Calculated properties

Task: estimate the r²SCAN+SOC result for the (110) surface of TaPt5 (space group C2/m) (14.1 Å film).
Answer: electron work function 5.34 eV